| crystal | system | functional | remark | ΔE_rxn (separated reactants → separated products) [eV] |
|---|---|---|---|---|
| aminated monoclinic HfO₂(001) surface with 3.8 NH₂ and 3.8 OH groups per nm² (all in bridging sites) | reaction N-H* + HfCl4 → N-HfCl3* + HCl at a full inhibitor layer of butanethiol (bound by BuSH + NH2* → C4H9S* + NH3; 3.8 per nm²), less one molecule per cell,, supercell area of 1.06 nm² | rev-vdW-DF2//r²SCAN+rVV10 | not checked against measurements; the slab has a lower form | 0.06 |